DFT results

At the GGA-PBEsol level, the (11-20) surface of ZrTiN2 (P-6m2) (4.6 Å film) shows a density of states within about 0.2 eV of the Fermi level of 0.731 states/eV per atom. At the GGA-PBEsol level, a 2D form of monoclinic WMo2ReS8 (#6) (number of layers: 1) shows a density of states within about 0.2 eV of the Fermi level of 0.397 states/eV per atom. According to r2SCAN+SOC, the (11-20) surface of hexagonal Ag3In (#187) (film thickness 4.6 Å) (remark: doubtful) has a density of states within about 0.2 eV of the Fermi level of 0.435 states/eV per atom. At the GGA-PBEsol level, the (11-20) surface of rhombohedral CoNiSi4 (#166) (film thickness 5.7 Å) (remark: doubtful) shows a density of states within about 0.2 eV of the Fermi level of 0.577 states/eV per atom. At the GGA-PBEsol level, the (11-20) surface of hexagonal MnCo (#187) (film thickness 4.9 Å) (remark: doubtful) shows a density of states within about 0.2 eV of the Fermi level of 1.759 states/eV per atom, a spin polarisation near the Fermi level of -16.76 % and a largest spin moment on one atom of 3.097 μB. According to r²SCAN, a thin (100)-oriented layer of CoPd (roughly 8 Å in thickness, a {110} face of the cubic parent, outermost palladium substituted with iridium) has a density of states within about 0.2 eV of the Fermi level of 0.830 states/eV per atom, a spin polarisation near the Fermi level of -65.90 % and a largest spin moment on one atom of 2.203 μB. At the r2SCAN+D3(BJ) level, a sheet of SnSTe (P3m1) (3 layers) shows a density of states within about 0.2 eV of the Fermi level of 0.288 states/eV per atom. According to GGA-PBE, the (11-20) surface of hexagonal PdNi (#187) (film thickness 4.1 Å) (remark: doubtful) has a density of states within about 0.2 eV of the Fermi level of 1.696 states/eV per atom. According to GGA-PBE, the (001) surface of rutile tungsten dioxide (film thickness 4.0 Å) has a density of states within about 0.2 eV of the Fermi level of 0.278 states/eV per atom. At the rev-vdW-DF2 level, a 2D form of monoclinic NbHfSe2Te2 (#10) (number of layers: 1) shows a density of states within about 0.2 eV of the Fermi level of 0.556 states/eV per atom. At the GGA-PBE level, a thin (110)-oriented layer of Co (cobalt) (ca. 9 Å thick) shows a density of states within about 0.2 eV of the Fermi level of 1.096 states/eV per atom, a spin polarisation near the Fermi level of -70.76 % and a largest spin moment on one atom of 1.853 μB. At the rev-vdW-DF2 level, monoclinic Hf2SSeTe2 (#6) shows a density of states within about 0.2 eV of the Fermi level of 0.189 states/eV per atom.